DFT results

According to r2SCAN, Sr5Bi3O12 in P-1 has a shear elastic modulus of 54 GPa and a Young's modulus of elasticity of 140 GPa.

At the r2SCAN level, the HfTi3N(10-1) surface in C2/m shows a specific surface energy of 2.09 J m-2.

At the r²SCAN+rVV10 level, PbHfO4 in I41/a shows a heat of formation of -2.40 eV/atom.

At the r2SCAN level, Mg6Rh in Cmcm shows a K_0 of 53 GPa.